DFT results

Formula	Space group	System	Method	Remark	Result
NbMo₅ intermetallic	Cmmm, #65	-	r2SCAN meta-GGA	-	adsorption energy of H by r2SCAN -0.90 eV; adsorption energy of S by r2SCAN -3.40 eV; adsorption energy of H less that of S by r2SCAN 2.49 eV
lead silicide Pb₃Si	P4̄m2, #115	-	r2SCAN+rVV10	-	magnetic moment 0.00 μB per atom
In4Te3	Pnnm	interstitial Be	the study of a defect (r2SCAN+rVV10, against HSE06's band edges)	-	defect's formation energy in mid-gap, under the growth that favours it 0.55 eV; interstitial's formation energy in mid-gap, from its element 0.51 eV
silver beryllium tin sulfide Ag₂BeSnS₄	I4̄, #82	(1 0 0) face	r2SCAN+rVV10	-	surface energy 0.74 J/m²
magnesite (MgCO₃)	R3̄c, #167	-	r2SCAN+U (on a learned potential's structures, which DFT didn't relax again where its forces were small, with any size correction from that potential's own relaxations)	-	migration barrier for interstitial H in all three directions 0.929 eV
Mn₅SiB₂	I4/mcm, #140	-	r2SCAN meta-GGA	-	shear modulus 135 GPa; Young's modulus 318 GPa
calcium cadmium antimonide Ca₂CdSb₂	Pnma, #62	-	HSE06 hybrid DFT	-	calculated least direct gap 0.93 eV
SrPt5	P6/mmm	(10-10) surface	r2SCAN meta-GGA	on the SrPt side of (10−10), next to Pt and Sr	barrier to splitting adsorbed N2 in r2SCAN 3.21 eV; barrier to splitting gaseous N2 in r2SCAN 1.94 eV; energy of N2's fragments side by side in r2SCAN 1.65 eV; transition-state energy for splitting N2 in r2SCAN 1.937 eV
Sb₂Se	P3̄m1, #164	-	r2SCAN+D4	-	calculated band gap 0.00 eV
raspite-type PbWO₄(0 0 1) surface	-	-	r2SCAN meta-GGA	-	surface energy 0.25 J/m²
Ag₇PbCr₈Hf₈S₃₂	Fmm2, #42	-	r2SCAN meta-GGA	-	formation energy -1.18 eV per atom
scandium gallium nitride Sc₄Ga₂N	I4/mmm, #139	-	r2SCAN+rVV10	with most of the surface rearranged	elongation of the equilibrium shape 1; flatness of the equilibrium shape 1.52; share of the equilibrium shape on its main form of face 35 %; mean surface energy of the equilibrium shape 1.40 J/m²; formation energy of a 5 nm particle -0.815 eV per atom; sphericity of the equilibrium shape 0.91
La₂Ni₃Zn intermetallic	R3̄m, #166	-	r2SCAN meta-GGA	-	magnetic moment 0.00 μB per atom
Sm₃Cu₂Ga₃ intermetallic	Cmcm, #63	(0 1 0) face	r2SCAN meta-GGA	on (010), C next to Sm, H to Cu and Sm	barrier to splitting gaseous CH4 in r2SCAN 0.748 eV; barrier to splitting adsorbed CH4 in r2SCAN 0.94 eV; transition-state energy for splitting CH4 in r2SCAN 0.75 eV; energy of CH4's fragments side by side in r2SCAN 0.17 eV
indium gallium antimonide InGa₄Sb₅	R3m, #160	Cr substitutional on In	r2SCAN+rVV10, against HSE06's band edges	-	defect's acceptor level, above the valence-band top 0.31 eV; defect's deepest level, from the nearer band edge 0.14 eV
Cu₄₈AlSn₁₅ intermetallic	Fmm2, #42	-	r2SCAN meta-GGA	-	formation energy 0.02 eV per atom